1. Sn6CoSc2 in Cmmm: r2SCAN bulk elastic modulus 75 GPa
2. InCo2U2 in P4/mbm: r2SCAN bulk elastic modulus 90 GPa
3. Cu3NaF7 in C2/c: r2SCAN bulk elastic modulus 71 GPa
4. Zr3Rh4Al8 in Fm-3m: r2SCAN bulk elastic modulus 160 GPa
5. Sn3CoBa in I4mm: r2SCAN bulk elastic modulus 55 GPa
6. Mg9La2Ba in R-3m: r2SCAN bulk elastic modulus 33 GPa
7. Cd2Ge3O8 in C2/m: r2SCAN bulk elastic modulus 165 GPa
8. MgInAlSe4 in I-4: r2SCAN+rVV10 bulk elastic modulus 36 GPa